Calculations on the gas-phase ion-pair formation e⁻ + BMe2(OH) → BMe2⁺ + OH⁻ + e⁻ with ωB97M-V//ωB97X-D3(BJ) (remark: not checked against measurements) yield a thermodynamic energy threshold E_thr at 0 K of 10.59 eV.
Calculations on the gas-phase dissociative electron attachment e⁻ + Si(OMe)3(OtBu) → Si(OMe)2(OtBu) + OCH3⁻ with r2SCAN-D4//ωB97X-D3(BJ) (remark: not checked against measurements) yield a thermodynamic energy threshold E_thr at 0 K of 3.58 eV.
With ωB97M-V//ωB97X-D3(BJ), we obtain for the C2F4⁺ + H + 2e⁻ channel in electron ionization of gaseous CHF2CF2 (parent molecule: 1,1,2,2-tetrafluoroethyl radical) (remark: not checked against measurements) a thermodynamic energy threshold E_thr at 0 K of 11.85 eV.
Calculations on the gas-phase ion-pair formation e⁻ + BH2Ph → BHPh⁺ + H⁻ + e⁻ with PBE0-D3(BJ)//ωB97X-D3(BJ) (remark: not checked against measurements) yield a thermodynamic energy threshold E_thr at 0 K of 10.28 eV.
With CCSD(T)//ωB97X-D3(BJ), we obtain for the EI fragmentation pathway BaI + e⁻ → Ba⁺ + I + 2e⁻ (gas phase) (remark: not checked against measurements; the neutral has a lower form) a thermodynamic energy threshold E_thr at 0 K of 8.28 eV.
With ωB97M-V//ωB97X-D3(BJ), we obtain for the gas-phase dissociative ionization e⁻ + PtCl2(CO) → PtCl(CO)⁺ + Cl + 2 e⁻ (remark: not checked against measurements) a thermodynamic energy threshold E_thr at 0 K of 12.29 eV.
With B2GP-PLYP-D3(BJ)//ωB97X-D3(BJ), we obtain for the gas-phase dissociative electron attachment e⁻ + La(tBu)Cl2 → La(tBu)Cl + Cl⁻ (remark: not checked against measurements) a thermodynamic energy threshold E_thr at 0 K of 1.87 eV.
With r2SCAN-D4//ωB97X-D3(BJ), we obtain for the gas-phase dissociative ionization e⁻ + SbEtCl2 → SbEtCl + Cl⁺ + 2 e⁻ (remark: not checked against measurements) a thermodynamic energy threshold E_thr at 0 K of 16.51 eV.
Calculations on electron-impact dissociative attachment of CCl2Br gas forming CClBr and Cl⁻ with PBE0-D3(BJ)//ωB97X-D3(BJ) (remark: not checked against measurements) yield a thermodynamic energy threshold E_thr at 0 K of -0.38 eV.
Calculations on the gas-phase dissociative electron attachment e⁻ + GeCl3(StBu) → GeCl2(StBu)⁻ + Cl with r2SCAN-D4//ωB97X-D3(BJ) (remark: not checked against measurements) yield a thermodynamic energy threshold E_thr at 0 K of 0.52 eV.
Calculations on the gas-phase EI fragmentation pathway ZrOF2 + e⁻ → ZrF2 + O⁺ + 2e⁻ with CCSD(T)//ωB97X-D3(BJ) (remark: not checked against measurements; a ground state's spin is unsure) yield a thermodynamic energy threshold E_thr at 0 K of 21.11 eV.
With B2GP-PLYP-D3(BJ)//ωB97X-D3(BJ), we obtain for the gas-phase dissociative ionization e⁻ + Al(O)Me → AlO + CH3⁺ + 2 e⁻ (remark: not checked against measurements) a thermodynamic energy threshold E_thr at 0 K of 13.00 eV.
With CCSD(T)//ωB97X-D3(BJ), we obtain for electron-impact dissociative attachment of GeH2Br gas forming GeH2 and Br⁻ (remark: not checked against measurements) a thermodynamic energy threshold E_thr at 0 K of -0.87 eV.
With ωB97M-V//ωB97X-D3(BJ), we obtain for the gas-phase dissociative ionization e⁻ + InMe3(CO) → InMe2(CO) + CH3⁺ + 2 e⁻ (remark: not checked against measurements) a thermodynamic energy threshold E_thr at 0 K of 12.52 eV.
With r2SCAN-D4//ωB97X-D3(BJ), we obtain for the gas-phase dissociative electron attachment e⁻ + SbMe2(SMe) → SbMe2 + SMe⁻ (remark: not checked against measurements) a thermodynamic energy threshold E_thr at 0 K of 0.75 eV.
With ωB97M-V//ωB97X-D3(BJ), we obtain for the B(SiH3)2⁺ + SiH3⁻ channel in the electron-impact ion-pair dissociation of gas-phase B(SiH3)3 (remark: not checked against measurements) a thermodynamic energy threshold E_thr at 0 K of 9.25 eV.
With CCSD(T)//ωB97X-D3(BJ), we obtain for the gas-phase ion-pair formation e⁻ + Ge(OMe) → Ge⁻ + OCH3⁺ (rearranged) + e⁻ (remark: not checked against measurements) a thermodynamic energy threshold E_thr at 0 K of 9.57 eV.
Calculations on the ionizing electron–MgBr(OH) collision producing MgBr + OH⁺ + 2e in the gas phase with PBE0-D3(BJ)//ωB97X-D3(BJ) (remark: not checked against measurements) yield a thermodynamic energy threshold E_thr at 0 K of 17.31 eV.
With r2SCAN-D4//ωB97X-D3(BJ), we obtain for the gas-phase ion-pair formation e⁻ + Si(NH2)3 → Si(NH2)2⁺ + NH2⁻ + e⁻ (remark: not checked against measurements) a thermodynamic energy threshold E_thr at 0 K of 9.94 eV.
Calculations on the gas-phase dissociative ionization e⁻ + SOF4 → SF4 + O⁺ + 2 e⁻ with PBE0-D3(BJ)//ωB97X-D3(BJ) (remark: not checked against measurements) yield a thermodynamic energy threshold E_thr at 0 K of 17.48 eV.
Calculations on the gas-phase dissociative ionization e⁻ + Mo(cod)(CO)4 → Mo(cod)(CO)3 + CO⁺ + 2 e⁻ (cod: 1,5-cyclooctadiene) with ωB97M-V//ωB97X-D3(BJ) (remark: not checked against measurements) yield a thermodynamic energy threshold E_thr at 0 K of 15.73 eV.
Calculations on the gas-phase dissociative electron attachment e⁻ + C6F12O → i-C3F7⁻ + CF3CF2CO (parent molecule: perfluoro(2-methyl-3-pentanone)) with r2SCAN-D4//ωB97X-D3(BJ) (remark: not checked against measurements) yield a thermodynamic energy threshold E_thr at 0 K of 0.62 eV.
Calculations on the gas-phase dissociative ionization e⁻ + CF2CFCF2 → CF2CFCF⁺ + F + 2 e⁻ (parent molecule: pentafluoroallyl radical) with B2GP-PLYP-D3(BJ)//ωB97X-D3(BJ) (remark: not checked against measurements) yield a thermodynamic energy threshold E_thr at 0 K of 13.26 eV.
With CCSD(T)//ωB97X-D3(BJ), we obtain for the gas-phase dissociative electron attachment e⁻ + SnH2(PMe3) → SnH(PMe3) + H⁻ (remark: not checked against measurements) a thermodynamic energy threshold E_thr at 0 K of 1.98 eV.